Calculated properties

Formula	Space group	Method	K0 [GPa]
SiGe3C6	Cm	MACE-MPA-0 (machine-learned potential)	166
IrNi2	I4/mmm	DFT-PBEsol	273
Y8C3N	R-3m	MACE-MPA-0 (machine-learned potential)	59
BeSiSb2	I-42d	DFT-PBEsol	62